## HfN (hafnium nitride) [P6_3/mmc, No. 194]
r2SCAN results
lowest ω_opt(Γ) (< 0 if imaginary): 127.9 cm-1

## PtPdAsI [P3m1, No. 156]
PBEsol results
calculated bandgap energy: 0.0 eV

## Si5Ge2Sn3 [R3m, No. 160], at 6 GPa
r2SCAN results
average DOS within approximately ±0.2 eV of the Fermi level: 0.125 states/eV per atom

## Nb3Ta2HfC6 [Cm, No. 8], +3% biaxial strain in the (100) plane, other dimensions held
r2SCAN results
calculated bandgap energy: 0.0 eV